TiMo2Cu (F-43m) by r2SCAN meta-GGA → density of electronic states g(E) within roughly 0.2 eV on either side of the Fermi level 1.103 states/eV per atom, average Fermi velocity 2.595 10⁵ m/s, free-carrier plasma energy averaged over all directions 4.648 eV, orientation-averaged ρλ product 7.473 10⁻¹⁶ Ω m²
CuAg4In3 (P-6m2) by AM05 (remark: doubtful) → density of electronic states g(E) within roughly 0.2 eV on either side of the Fermi level 0.380 states/eV per atom
Ge3Si2C (I-4m2) by r2SCAN+D3(BJ) → density of electronic states g(E) within roughly 0.2 eV on either side of the Fermi level 0.023 states/eV per atom
NiGe (P4/nmm, #129), biaxially strained by -4.5% in the (110) plane, cell otherwise fixed by SCAN+rVV10 → density of electronic states g(E) within roughly 0.2 eV on either side of the Fermi level 0.269 states/eV per atom, average Fermi velocity 6.461 10⁵ m/s, strain energy 84.57 meV per atom, mean in-plane stress (negative in compression) -27.77 GPa
BaSrTa$_2$O$_6$ (P4/mmm, #123), shear strain of +1.2% between the [001] and [110] directions by vdW-DF-cx → density of electronic states g(E) within roughly 0.2 eV on either side of the Fermi level 0.238 states/eV per atom, strain energy 0.402 meV per atom, shear stress component 0.834 GPa
HfAu5 (P-62m) by HISS → density of electronic states g(E) within roughly 0.2 eV on either side of the Fermi level 0.410 states/eV per atom, Hill shear modulus 45.07 GPa, Hill-averaged Young's modulus 123.5 GPa, elastic modulus C$_{11}$ 253.9 GPa, elastic modulus C$_{12}$ 141.7 GPa, elastic modulus C$_{13}$ 102.3 GPa
MgZrCo$_4$ (F$\bar{4}$3m, #216) by HSE06 hybrid DFT → density of electronic states g(E) within roughly 0.2 eV on either side of the Fermi level 0.339 states/eV per atom, spin polarization near the Fermi level 6.84 %, maximum site-projected spin moment 1.963 μB
Sc$_3$S$_2$ (R$\bar{3}$m, #166), shear strain of +6.75% between the [11$\bar{2}$0] and [0001] directions by AM05 → density of electronic states g(E) within roughly 0.2 eV on either side of the Fermi level 0.954 states/eV per atom